Computed values

hexagonal CdSe, applied [1-100]–[0001] shear of +3.38%
functional: DFT (PBEsol)
energy relative to the unstrained cell: 1.290 meV/atom
shear stress: 0.435 GPa

In$_{2}$Ga$_{4}$PSb$_{5}$ [P3m1, No. 156], (11-20)-plane biaxial strain: -2.4%
functional: MACE-MPA-0 (machine-learned potential)
energy relative to the unstrained cell: 10.38 meV/atom
mean in-plane stress, positive in tension: -2.328 GPa

Ga$_{2}$ZnSeSTe$_{2}$ [P1, No. 1], (100)-plane biaxial strain: -2%
functional: DFT-LDA
energy relative to the unstrained cell: 5.271 meV/atom
mean in-plane stress, positive in tension: -1.715 GPa

SrAg$_{2}$S$_{2}$ (strontium silver sulfide) [I4$_{1}$/amd, No. 141], +2% strain along the [110] axis, no transverse cell relaxation
functional: DFT (PBEsol)
energy relative to the unstrained cell: 1.477 meV/atom
uniaxial stress, positive in tension: 1.014 GPa

GeSi2 [Imma], -0.5% uniaxial strain along [010]
functional: DFT-LDA
energy relative to the unstrained cell: 0.254 meV/atom
uniaxial stress, positive in tension: -0.776 GPa

Li$_{2}$O (lithium oxide) [Fm-3m, No. 225], +2.4% biaxial strain parallel to (110), zero out-of-plane strain
functional: DFT-LDA
energy relative to the unstrained cell: 5.830 meV/atom
mean in-plane stress, positive in tension: 4.709 GPa

ordered Ga$_{0.25}$Al$_{0.75}$N [R-3m, No. 166], [1-100] axis strained uniaxially by +1.5%
functional: r2SCAN meta-GGA
energy relative to the unstrained cell: 2.979 meV/atom
uniaxial stress, positive in tension: 7.530 GPa

MgCN$_{2}$ [R-3m, No. 166], [11-20] axis strained uniaxially by -1.6%
functional: r2SCAN meta-GGA
energy relative to the unstrained cell: 1.368 meV/atom
uniaxial stress, positive in tension: -2.254 GPa

Cu3Sn [P63/mmc], +1.5% biaxial strain in the (11-20) plane
functional: HSE06 hybrid DFT
energy relative to the unstrained cell: 2.807 meV/atom
mean in-plane stress, positive in tension: 2.282 GPa

LaHfNbO6 [P-31c], +0.5% biaxial strain in the (0001) plane
functional: DFT (PBEsol)
energy relative to the unstrained cell: 0.633 meV/atom
mean in-plane stress, positive in tension: 1.429 GPa

NaMg$_{2}$AlS$_{4}$ (sodium magnesium aluminum sulfide) [I-42m, No. 121], (100)-plane biaxial strain: -1.2%
functional: PET-OMat-S (machine-learned potential)
energy relative to the unstrained cell: 1.234 meV/atom
mean in-plane stress, positive in tension: -0.715 GPa

CuZn2GaTe4 [I-42m], +1.6% biaxial strain in the (100) plane, other dimensions held
functional: AM05
energy relative to the unstrained cell: 4.557 meV/atom
mean in-plane stress, positive in tension: 1.641 GPa